Calculated properties

BLYP+D3(BJ) run on Ba₄Zn₂PNAs₂ [Pm], -0.5% biaxial strain in the (001) plane finished: calculated energy band gap = 0.66 eV
PBEsol+U run on Ba₂FePbO₆ [Fm3̄m], at 9 GPa (remark: not the ground state) finished: density of states within about 0.2 eV of the Fermi energy = 0.124 states/eV per atom, spin polarization near E_F = 98.42 %, highest spin magnetic moment among all atomic sites = 3.648 μB
r²SCAN+D3(BJ) run on Ti₄Te₅S₃ [Cm] finished: crystal density = 5.219 g/cc, average nearest-neighbor distance = 2.550 Å, cell length a = 12.52 Å, unit-cell edge length b = 7.163 Å, lattice parameter c = 6.572 Å, interaxial angle β in the conventional cell = 92.61 deg
DFT (r2SCAN) run on BaPd₂S₄ [P2₁/m], +1.6% biaxial strain in the (001) plane finished: cell length a = 6.860 Å, unit-cell edge length b = 6.926 Å, lattice parameter c = 7.119 Å, crystal density = 4.996 g/cc, average nearest-neighbor distance = 2.384 Å, shortest bond length from Pd to its first coordination sphere = 2.338 Å